First-principles data

| crystal | space group | case | functional | H adsorption energy at an anion site [eV] |
|---|---|---|---|---|
| dysprosium orthochromite (121) surface | Pnma, no. 62 | on: anion | r²SCAN+U | -0.76 |
| double perovskite Ba$_{2}$NiMoO$_{6}$ (111) surface | Fm-3m, no. 225 | - | r²SCAN+U | -0.59 |
| Ca2Mn3O8 | C2/m | (31-1) surface | r2SCAN meta-GGA | -1.24 |
| Mg$_{3}$VO$_{4}$ (121) surface | P2/c, no. 13 | - | r²SCAN+U | 1.62 |